[DFT-PBEsol] MgScNi (P6̄2m): lowest zone-center optical phonon frequency (negative if imaginary) = 100.2 cm⁻¹
[DFT-PBEsol] Ti₆Ni₂N (C2/m): lowest zone-center optical phonon frequency (negative if imaginary) = 110.5 cm⁻¹
[DFT-HSE06] Ta₃W₄Mo₂ (P3̄m1): calculated E_gap = 0.00 eV
[AM05] Ti₄Ta₂C₅(110) surface (C2/m), 4.4 Å film: DOS within ~0.2 eV of E_F = 0.587 states/eV per atom
[DFT-HSE06] silica (I4̄2d), Fe_Si center, 6.25% Fe: calculated HOMO-LUMO gap = 2.359 eV, M_tot per cell = 4 μB, largest atomic spin magnetic moment = 3.222 μB
[DFT-r2SCAN] La3Zn8In3 (C2/m), Pb substituting for In (8-fold site), 1 in 6: energy of substitution = 0.23 eV
[WC] scheelite-type LuVO4 (I41/a), Pt substituting for V, 1 in 4: M_tot per cell = 1 μB, largest atomic spin magnetic moment = 0.354 μB
[PBEsol+DMFT] NbTi₅O₁₂ (C2/m), V_O[0] center (site 1 of 5), 36-atom cell (remark: doubtful: the result may have an error that comes from the set-up or the analysis): max. long-lived d moment (PM state) = 0.327 μB, instantaneous d-shell moment (maximum over sites) = 1.421 μB
[DFT-r2SCAN] Hf₂Co₁₂P₇ (P6̄), V_Co[0] center (site 1 of 4), 42-atom cell, from the pure elements: formation enthalpy = 1.25 eV
[optB88-vdW] ordered Sn₀.₁₂₅Ge₀.₇₅Si₀.₁₂₅ (Cm), V_Sn[0] center (next to 2 Ge and 2 Si), 32-atom cell, from the pure elements (remark: doubtful: it includes the strain energy of another functional's geometry): formation enthalpy = 2.05 eV
[r2SCAN+SOC] Y₃PdCu₂ (P4/mmm), V_Cu[0] center, 24-atom cell, from the pure elements (remark: doubtful: it includes the strain energy of another functional's geometry): formation enthalpy = 1.01 eV
[r2SCAN+D4] ordered Cd₀.₁₂₅Zn₀.₈₇₅O (P3m1), V_Zn[0] center (site 3 of 7), 48-atom cell (remark: doubtful): M_tot per cell = 1.997 μB
[DFT-PBEsol] CaCu2Si (R-3m), (11-20) surface, 8.1 Å film: WF = 3.97 eV
[r2SCAN+rVV10] BaAu₂O₂ (I4₁/amd), Hᵢ[0] center, 30-atom cell: M_tot per cell = 1 μB, largest atomic spin magnetic moment = 0.158 μB
[DFT-PBEsol] Na₂BaFeV₂O₈ (P3̄m1): formation energy per atom = -2.34 eV atom⁻¹
[DFT-HSE06] TiAu₉(010) surface (C2/m), 4.0 Å film: calculated E_gap = 0.00 eV